DFT results

- NaAsSe2 (R-3m): vdW-DF-cx (remark: doubtful) hole mass (harmonic mean over directions) 0.642 m_e
- Y2Ga2AlSb5 (R3m): r2SCAN hole mass (harmonic mean over directions) 0.233 m_e
- Mg2Zn4Se5Te (P3): HSE06 hole mass (harmonic mean over directions) 0.389 m_e, shear modulus (Hill average) 22.55 GPa, Young's modulus (Hill average) 59.43 GPa, elastic constant C11 87.26 GPa, elastic constant C12 42.47 GPa, elastic constant C13 33.55 GPa
- KLiZnO2 (P3m1): r2SCAN hole mass (harmonic mean over directions) 1.308 m_e
- SrInGeH (P3m1): PBEsol hole mass (harmonic mean over directions) 1.265 m_e
- NaYSeTe (R3m): mTASK hole mass (harmonic mean over directions) 0.524 m_e
- ordered Mg0.5Cd0.5O (I-42d): PBEsol hole mass (harmonic mean over directions) 0.813 m_e, shear modulus (Hill average) 29.84 GPa, Young's modulus (Hill average) 82.21 GPa, elastic constant C11 134.0 GPa, elastic constant C12 103.8 GPa, elastic constant C13 102.0 GPa
- NaLiBe2P2 (P-3m1): optB86b-vdW hole mass (harmonic mean over directions) 0.458 m_e
- K2NaP (F-43m): PBEsol hole mass (harmonic mean over directions) 0.434 m_e, shear modulus (Hill average) 8.33 GPa, Young's modulus (Hill average) 22.01 GPa, elastic constant C11 29.78 GPa, elastic constant C12 15.84 GPa
- Ba2SnPbO6 (Fm-3m): sX-LDA (remark: doubtful) hole mass (harmonic mean over directions) 0.562 m_e
- Ba2LiAuO4 (P4/mmm): PBEsol hole mass (harmonic mean over directions) 1.205 m_e, shear modulus (Hill average) 39.23 GPa, Young's modulus (Hill average) 102.4 GPa, Poisson's ratio (Hill average) 0.305, longitudinal speed of sound in a polycrystal 4.399 km/s
- RbKCd2Cl4Br2 (I4/mmm): AM05 hole mass (harmonic mean over directions) 0.524 m_e, shear modulus (Hill average) 12.66 GPa, Young's modulus (Hill average) 33.27 GPa, highest zone-centre vibration of the computed cell 257.2 cm⁻¹, Poisson's ratio (Hill average) 0.314, longitudinal speed of sound in a polycrystal 3.595 km/s
- FeOsC8O8 (C2/m): rVV10 hole mass (harmonic mean over directions) 2.369 m_e, highest zone-centre vibration of the computed cell 2093 cm⁻¹, energy of mixing from OsC4O4 and FeC4O4 in the Ibam structure 0.303 meV/atom
- NaMg2InSe2S2 (Fmm2): r2SCAN (remark: doubtful) hole mass (harmonic mean over directions) 0.781 m_e
- Li2MgC2O6 (R-3m): EV93 hole mass (harmonic mean over directions) 1.762 m_e
- Cs5AgCl4 (I4/mmm): PBEsol hole mass (harmonic mean over directions) 0.466 m_e, shear modulus (Hill average) 5.73 GPa, Young's modulus (Hill average) 14.89 GPa, elastic constant C11 19.52 GPa, elastic constant C12 13.44 GPa
- InAl3P3Sb (R3m): SOGGA (remark: doubtful: the gap is so narrow that the bands may be inverted) hole mass (harmonic mean over directions) 0.259 m_e
- Cd2Mg2SSe3 (P3m1): PBEsol hole mass (harmonic mean over directions) 0.386 m_e, shear modulus (Hill average) 15.23 GPa, Young's modulus (Hill average) 41.61 GPa, elastic constant C11 73.63 GPa, elastic constant C12 44.19 GPa
- TlPbGaBr6 (P3): PBEsol (remark: doubtful) hole mass (harmonic mean over directions) 1.440 m_e
- Al2BP2As (P3m1): mBJ hole mass (harmonic mean over directions) 0.336 m_e
- MgAg2SnSe4 (I-42m): rMS-RPBEl (remark: doubtful: the gap is so narrow that the bands may be inverted) hole mass (harmonic mean over directions) 0.162 m_e
- Cs4MoWO4S4 (C2): PBEsol (remark: doubtful) hole mass (harmonic mean over directions) 2.670 m_e
- SrCdSn2O6 (R3): r2SCAN+D3(BJ)-ATM hole mass (harmonic mean over directions) 2.137 m_e, highest zone-centre vibration of the computed cell 639.4 cm⁻¹, energy of mixing from CdSnO3 and SrSnO3 in the R-3 structure -1.164 meV/atom
- Zn2GeSiN4 (I-42m): r2SCAN hole mass (harmonic mean over directions) 1.252 m_e